Calculations on Ni$_6$Mg$_2$B in Fm-3m with r2SCAN (remark: the magnetic order is undecided) yield a magnetic moment of 0.06 μB per atom.

With r2SCAN, we obtain for Ni$_2$Mg$_4$La in I4/mmm a magnetic moment of 0.00 μB per atom.

Calculations on orthorhombic ZrCaO$_3$ with HSE06 yield a magnetic moment of 0.00 μB per atom.

With r²SCAN+rVV10, we obtain for C$_2$H$_6$SeSCl$_2$ in Cm a magnetic moment of 0.00 μB per atom.

With PBEsol, we obtain for AlGa$_4$Co in I4/mcm a magnetic moment of 0.00 μB per atom.

With HSE06, we obtain for half-Heusler PdZrGe in F-43m a magnetic moment of 0.00 μB per atom.

With r2SCAN, we obtain for Th$_3$Nd$_2$ in R-3m (remark: 4f moments left out) a magnetic moment of 0.00 μB per atom.

With r²SCAN+rVV10, we obtain for Sc$_5$SiTe$_5$ in C2/m a magnetic moment of 0.00 μB per atom.

With HSE06, we obtain for Mg3CdTe4 in P-4m2 a magnetic moment of 0.00 μB per atom.

Calculations on wolframite-type MoMnO$_4$ with r²SCAN+U yield a magnetic moment of 0.00 μB per atom.

With r2SCAN, we obtain for GeAs2Te4 in R-3m a magnetic moment of 0.00 μB per atom.

Calculations on CoCuCsF$_6$ in C2/c with r2SCAN yield a magnetic moment of 0.00 μB per atom.

With r2SCAN, we obtain for BaSbF$_5$ in Pbcm a magnetic moment of 0.00 μB per atom.

With r²SCAN+rVV10, we obtain for SeOF$_9$As in Pnma a magnetic moment of 0.00 μB per atom.

With r2SCAN, we obtain for IrZr in Cmcm a magnetic moment of 0.00 μB per atom.

With r2SCAN, we obtain for Hf2TcCo in Fm-3m a magnetic moment of 0.00 μB per atom.

With r2SCAN, we obtain for GaNaH$_3$ in P2$_1$/c a magnetic moment of 0.00 μB per atom.

Calculations on MoYC$_2$ in Pnma with PBEsol yield a magnetic moment of 0.00 μB per atom.

With r2SCAN, we obtain for SrPd2Bi2 in P21/m a magnetic moment of 0.00 μB per atom.

Calculations on Ca2PtSi2 in Immm with r2SCAN yield a magnetic moment of 0.00 μB per atom.

With r²SCAN+rVV10, we obtain for Ru$_3$Sm$_2$Ge$_5$ in Ibam (remark: 4f moments left out) a magnetic moment of 0.00 μB per atom.

Calculations on Sr$_5$Si$_2$N$_6$ in C2/c with r2SCAN yield a magnetic moment of 0.00 μB per atom.

Calculations on YLi$_2$KI$_6$ in R3 with r²SCAN+rVV10 yield a magnetic moment of 0.00 μB per atom.

Calculations on MnP-type RuAs with r2SCAN yield a magnetic moment of 0.00 μB per atom.